| crystal | symmetry | system | functional | remark | mean Fermi velocity ⟨v_F⟩ [10⁵ m/s] |
|---|---|---|---|---|---|
| VRh3 | Pm-3m | +0.8% biaxial strain in the (001) plane | DFT-LDA | - | 4.733 |
| YAgCuSn | F-43m | - | HSE12s | doubtful | 9.716 |
| ZrZnPbAl | Pmmm | -1.6% biaxial strain in the (001) plane | LDA (VWN) | doubtful | 5.719 |
| Ta2FeCu | P4/mmm | on the lattice of Hf2FeCu | AM05 | doubtful | 2.600 |
| PdCu | Pmmn | - | MS1 | - | 3.889 |
| InBi2 | P6/mmm | - | SCAN | doubtful | 10.69 |
| Mo2GaC | P-6m2 | - | AM05 | - | 3.627 |
| HfNb2Cu | P4/mmm | - | DFT (r2SCAN) | doubtful | 3.030 |